First-principles data

Crystal, Space group, System, Method, Result
(10-10)-oriented GaIr3Hf3Ge2 surface, P-62m, thickness t = 5.6 Å, r2SCAN meta-GGA, work function φ 4.1 eV
AlGaAu2Ca, P4/nmm, -, r2SCAN meta-GGA, calculated band gap Eg 0.0 eV
VMgO3, Cmcm, "gold replacing vanadium (Au_V), 25% Au-doped", HSE06 hybrid DFT, calculated largest gap near EF 2.672 eV; calculated HOMO-LUMO energy gap ΔEHL 2.672 eV; total spin moment ms of the cell 2 Bohr magnetons; maximum site-projected spin moment 0.769 Bohr magnetons
GaLiSTe, Cc, -, r2SCAN meta-GGA, calculated band gap Eg 2.6 eV